DFT results

Crystal & Symmetry & Theory & Result \\
\hline
HfY₂O₅ & C2/c, No. 15 & r²SCAN & CBM effective mass 2.30 m₀ \\
Ce₃GeO₈ & I-42m, No. 121 & r²SCAN & hole effective mass mh* in the (001) plane 4.3 m₀; effective hole mass along the crystallographic c axis 1.3 m₀ \\